monoclinic Al2 N4 Sn1 Zn1 (Cm) by HSE06 hybrid DFT → calculated E$_g$ 2.64 eV
tetragonal Br1 Cl1 In2 O8 Sb4 (I4/mmm) by evGW@r²SCAN → calculated E$_g$ 2.12 eV
trigonal diiron silicide (P$\bar{3}$m1), uniaxial strain ∥ [0001]: +1.6% by HSE06 hybrid DFT → calculated E$_g$ 0.00 eV
orthorhombic N2 Te1 Zr2 (Immm), (001) biaxial strain, ε = +1% by r²SCANh → calculated E$_g$ 1.11 eV
K2PtBr6 (P4/mnc) by HSE06@PBE → calculated E$_g$ 2.38 eV
monoclinic S1 Sc4 Se5 (C2/m), uniaxial strain ∥ [100]: +2.4% by HSE06 hybrid DFT (remark: doubtful) → calculated E$_g$ 0.46 eV
tetragonal bismuth oxytelluride (I4/mmm) by HSE06 hybrid DFT → calculated E$_g$ 0.31 eV
CBrN (P4/nmm), at 0.5 GPa by HSE06+D3 → calculated E$_g$ 6.47 eV
orthorhombic carbon diselenide (Pnma) by BLYP+D3(BJ) → calculated E$_g$ 1.88 eV
SiN2 (Pa-3), +1.2% uniaxial strain along [001] by r²SCAN+rVV10 → calculated E$_g$ 5.80 eV
LiSnAs (R-3m) by TM → calculated E$_g$ 0.00 eV
tetragonal Cd5 O1 Te4 (I$\bar{4}$m2), uniaxial strain ∥ [001]: -2.4% by evGW0@PBEsol → calculated E$_g$ 1.08 eV